Simulation summary

monoclinic Hf₂ZrVO₈ (C2/m, monoclinic) by MACE-MPA-0 (machine-learned potential) (remark: without LO-TO splitting) => ω_max(Γ) 640 1/cm
tetragonal ZnCd₃Se₄ (I-42m, tetragonal), uniaxial strain ε = -1.6% along [110] by CHGNet 0.3.0+D3(BJ) (machine-learned potential) => total energy per atom referenced to zero strain 0.331 meV atom⁻¹, σ (uniaxial, tension positive) -0.236 GPa
tetragonal CdHgS₂ (P-4m2, tetragonal), uniaxial strain ε = +2% along [110] by PBE0@PBE => calculated band gap Eg 1.83 eV
tetragonal NiO (nickel oxide) (P4/nmm, tetragonal) by rev-vdW-DF2 => D(E) averaged from about 0.4 eV below to about 0.4 eV above EF 0.860 states/eV per atom